PBEsol run on CdGa2SiO6 (R3) (remark: doubtful) finished: reciprocal of the direction-averaged inverse hole effective mass = 1.979 m₀
LDA run on NbNi2Mg (No. 123), on the lattice of NbNi2In finished: DOS near EF (about ±0.2 eV) = 0.647 states/eV per atom, average Fermi velocity = 3.436 10⁵ m/s